Simulation summary

r2SCAN+rVV10 with HSE06 band edges run on P42/mnm GeO2(100) on Imma MgB7(011) finished: valence band discontinuity ΔE_v (positive if higher in GeO2) = -3.05 eV, conduction band discontinuity ΔE_c (positive if higher in GeO2) = -1.45 eV
r2SCAN+rVV10 with HSE06 band edges run on I-42d CuAlTe2(110) on Cmc21 Mg2PN3(100) finished: valence band discontinuity ΔE_v (positive if higher in CuAlTe2) = 0.84 eV, conduction band discontinuity ΔE_c (positive if higher in CuAlTe2) = -2.20 eV
r2SCAN+rVV10 with HSE06 band edges run on P2/c InNbO4(010) on Fm-3m HfO2(110) finished: valence band discontinuity ΔE_v (positive if higher in InNbO4) = -0.95 eV, conduction band discontinuity ΔE_c (positive if higher in InNbO4) = -1.51 eV
r2SCAN+rVV10 with HSE06 band edges run on chalcopyrite-type ZnSnSb2(110)/orthorhombic ScAlN2(100) [wurtzite (11-20)] stack finished: valence band discontinuity ΔE_v (positive if higher in ZnSnSb2) = 2.02 eV, conduction band discontinuity ΔE_c (positive if higher in ZnSnSb2) = -1.83 eV
r2SCAN+rVV10 with HSE06 band edges run on chalcopyrite MgGeP2(110)/tetragonal HgCdTe2(001) [zincblende (100)] stack finished: valence band discontinuity ΔE_v (positive if higher in MgGeP2) = -0.52 eV, conduction band discontinuity ΔE_c (positive if higher in MgGeP2) = 1.14 eV
HSE run on tetragonal AgInSe2(103)/tetragonal CuGaTe2(103) stack, coincidence cell 2 (remark: not checked against measurements) finished: valence band discontinuity ΔE_v (positive if higher in AgInSe2) = -0.76 eV, conduction band discontinuity ΔE_c (positive if higher in AgInSe2) = -1.08 eV
r2SCAN+rVV10 with HSE06 band edges run on trigonal ThCu2P2(0001)/cubic YN(100) stack finished: valence band discontinuity ΔE_v (positive if higher in ThCu2P2) = 0.44 eV, conduction band discontinuity ΔE_c (positive if higher in ThCu2P2) = -0.28 eV
r2SCAN+rVV10 run on I-42d ZnSiAs2(100) on P-4m2 AlGaAs2(001) [zincblende (100)], fit 4 (remark: not checked against measurements) finished: valence band discontinuity ΔE_v (positive if higher in ZnSiAs2) = 0.18 eV, conduction band discontinuity ΔE_c (positive if higher in ZnSiAs2) = 0.14 eV